According to r2SCAN, LuScV2O8 (space group I-4m2) has a magnetic moment of 0.00 μ_B/atom. According to rev-vdW-DF2, Br2PY2 (space group R-3m) has a magnetic moment of 0.00 μ_B/atom.